Calculated properties

r²SCAN on HSE06 geometries gives the Ca-Al pair (Ca_Ga–Al_Ga) in beta-Ga2O3 (No. 12) (charge 0, spin 1/2, on the Ga site with 6 O at a mean 2.00 Å and the Ga site with 6 O at a mean 2.00 Å, about C1 symmetry, nucleus: Ga with 4 O at 1.81 to 1.92 Å, 1.92 Å from the atom with the most spin) a nuclear quadrupole coupling constant (NQCC) of gallium-69 of 35.1 MHz and a spin density integrated over the atom's Voronoi cell of -0.006 electrons.
HISS gives the Si-Bi pair (Si_i–Bi_Si) in c-Si (total spin moment of 0 μB in the +1 charge state and 1 μB in the 0 charge state, with a metastable structure in the 0 charge state) (remark: such values missed their lab check) a PL band width W(0 K) for electron capture by the +1 state of 0.09 eV and an emission linewidth at 0 K for hole capture by the 0 charge state of 0.09 eV.
LAK on r²SCAN geometries gives a Ga atom (neighbours O at 1.78, 1.82, 1.87 and 1.95 Å; nearest metal Ga at 2.75 Å; 2.37 Å from the defect) at an O vacancy (charge +2; the missing O was bonded to 1 In and 2 Ga; nearest metals Ga at 2.4 Å, In at 2.5 Å, Ga at 2.5 Å, Zn at 2.9 Å and Zn at 3.3 Å) in amorphous In-Ga-Zn-O (In:Ga:Zn = 1:3:2) (remark: such values missed their lab check; a learned potential made the glass) a C_Q(⁷¹Ga) of 29.2 MHz and an asymmetry parameter of the nuclear quadrupole interaction of 0.82.
a mean-field microkinetic model on optB88-vdW//rev-vdW-DF2 (worse than guessing on published processes) predicts that thermal atomic layer deposition of Ti5Si3 from Ti(CH3)Cl3 followed by SiH3N(CH3)2 on the mixed Si/Ti-terminated Ti5Si3(0001) surface (doses: 10 Pa for 2 s then 100 Pa for 10 s, with 5 s purges) (remark: this model missed its lab check; growth from the precursor alone may be false; the model has no sink for the precursor's carbon, so any that stays limits growth; saturation is unsure, as dense layers rebuild the surface; no growth of Ti5Si3, with solid SiC favoured; that may be false, as this functional puts deposition too far uphill) has a net Si growth per cycle at 200 °C of 0.047 atoms/nm², a net Ti growth per cycle at 200 °C of 0.00 atoms/nm², a net Si growth per cycle at 300 °C of 0.00 atoms/nm², a net Ti growth per cycle at 300 °C of 0.00 atoms/nm², a net Si growth per cycle at 400 °C of 0.00 atoms/nm² and a net Ti growth per cycle at 400 °C of 0.00 atoms/nm².
optB86b-vdW gives a bilayer of PtSSe (S-Pt-Se from the bottom) midway between AbC AcB and AbC BaC stacking (anion positions in capital letters, lowest atomic plane first) (remark: not checked against measurements; sensitive to the choice of valence shells) an E − E(AbC AcB) of 21.79 meV per unit cell and a spacing of the atomic planes bounding the van der Waals gap of 2.950 Å.
r²SCAN predicts that an O atom (bonded to 3 In and 1 Zn; 3.08 Å from the defect) at an O vacancy holding one H (charge -1; as H on metal; the missing O was bonded to 3 In; nearest metals In at 1.8 Å, In at 2.1 Å, In at 2.7 Å, In at 3.5 Å and In at 3.6 Å) in amorphous InZnO_x (In/Zn = 2/1) (remark: such values missed their lab check; a learned potential made the glass; it may ionize in a larger cell; metals trap two of the electrons, and in HSE06 such forms are almost never as stable as charge +1) has a ¹⁷O quadrupole coupling constant (C_Q) of -2.00 MHz and an asymmetry parameter of the nuclear quadrupole interaction of 0.82.
r²SCAN+rVV10//rev-vdW-DF2 gives H2 adsorbed on Al-terminated D023-ZrAl3(110) (remark: the same calculation in rev-vdW-DF2 missed its lab check) an adsorption energy ΔE_ads (exothermic negative) of -0.05 eV.
r²SCAN+rVV10 predicts that the short-circuited Mo(110)/Pca2_1-Hf0.5Zr0.5O2(001)/Mo(110) heterostructure (8 cation planes thick, ordered alloy, bcc Mo strained to fit the film, single domain, polarization counted from cubic fluorite, with Ge in place of all the outermost cations at its top interface, polarized toward the top interface, at the interface that the polarization points away from) (remark: not checked against measurements; an interface reacted) has an interface distance d from the film's terminal cations to the electrode's first atomic layer of 2.77 Å, a buckling of the first electrode layer of 0.28 Å, a σ_Bader (electrode half next to the interface) of 2.97 e/nm², an average net charge on the film's outermost oxygen atoms from Bader analysis of -1.25 e and a largest outward offset of the film's O from its terminal cation layer of 1.47 Å.
HSE06 ΔSCF on r²SCAN+rVV10 geometries predicts that a C atom (in a molecule with no bond to the surface; bonded to 3 H and O; one of 3 alike) of intact adsorbed SiMe(OMe)3 on α-cristobalite SiO2(101) with 4.9 single silanols per nm² (coverage 0.61 per nm²) (remark: not checked against measurements) has a core-level C 1s binding-energy shift (relative to C bonded to 3 H and O in gaseous SiMe(OMe)3) of 0.36 eV.
r²SCAN molecular dynamics predicts that the recoil ejection of N from the surface of bare TiN(111), ending in Ti (single trajectory, N bonded to 6 Ti atoms of the slab and 1.14 Å lower than the highest atom, given 9.892 eV of kinetic energy along the outward normal, 0.93 nm² supercell, T = 0 K) has an upward displacement of the N atom at 4.73 fs of 0.54 Å, an upward displacement of the N atom at 10.02 fs of 1.07 Å, an upward displacement of the N atom at 14.6 fs of 1.52 Å, an upward displacement of the N atom at 19.8 fs of 2.06 Å, an upward displacement of the N atom at 24.27 fs of 2.51 Å and an upward displacement of the N atom at 30.63 fs of 3.04 Å.
CCSD(T)//ωB97X-D3(BJ) gives the gas-phase dissociation CrCp(OH) → Cr(OH) + Cp (remark: not checked against measurements) a bond cleavage energy at 0 K of 3.57 eV.
HSE06-D3(BJ)//r²SCAN+rVV10 gives the reaction N-Si(SiCl3)Cl2* + NH2 → N-Si(SiCl3)Cl(NH2)* + Cl (ligand's substitution by a radical; following N-H* + Si2Cl6 → N-Si(SiCl3)Cl2* + HCl; the grafted Si is bonded to one NH of the surface; SiCl3 = trichlorosilyl) on NH2/NH-terminated β-Si3N4(0001) (6.0 and 6.0 nm⁻², respectively) (computational cell spanning 1.50 nm^2) (remark: not checked against measurements; a barrierless path may exist; a state is metallic, and so sensitive to the k-mesh; its electronic state is in doubt) an activation barrier for the reverse reaction, starting from the adsorbed products of 1.00 eV and an overall activation energy (maximum energy increase from any state to any later state, including desorption) of 0.80 eV.